First-principles data

With PBE+D3, we obtain for Ga$_{8}$Te$_{3}$Se$_{3}$S$_{2}$ (Cm) (remark: doubtful: it includes the strain energy of another functional's geometry) a formation energy of -0.57 eV/atom.
Calculations on Cs$_{2}$LiInCl$_{6}$ (cesium lithium indium chloride) (R$\bar{3}$m) with PBE yield a formation energy of -1.70 eV/atom.
Calculations on SnPtS$_{4}$ (tin platinum sulfide) (P$\bar{3}$m1) with r2SCAN+rVV10 yield a formation energy of -0.54 eV/atom.
With PBE, we obtain for GaAl$_{2}$BP$_{4}$ (P3m1) a formation energy of -0.32 eV/atom.
With SevenNet-l3i5 (machine-learned potential), we obtain for La2PbHfO6 (R-3) a formation energy of -2.94 eV/atom.
Calculations on Cd2SnGeO6 (R3) with PBEsol yield a formation energy of -1.48 eV/atom.
With MACE-MPA-0 (machine-learned potential), we obtain for W$_{3}$MoS$_{6}$Se$_{2}$ (P3m1) (remark: doubtful: it includes the strain energy of another functional's geometry) a formation energy of -0.73 eV/atom.
With r2SCAN, we obtain for MgZnGe$_{2}$O$_{6}$ (R3) (remark: doubtful: it includes the strain energy of another functional's geometry) a formation energy of -2.05 eV/atom.
With LDA, we obtain for ordered InSe$_{0.5}$S$_{0.5}$ (P3m1) a formation energy of -0.53 eV/atom.
With r2SCAN, we obtain for Ni$_{2}$CuSb (nickel copper antimonide) (Fm$\bar{3}$m) (remark: doubtful: it includes the strain energy of another functional's geometry) a formation energy of -0.07 eV/atom.
With PBEsol, we obtain for ordered K$_{0.5}$Rb$_{0.5}$H (P4/mmm) a formation energy of -0.16 eV/atom.
Calculations on ErMn2Ga2Al8 (Cmcm) with PBE yield a formation energy of -0.27 eV/atom.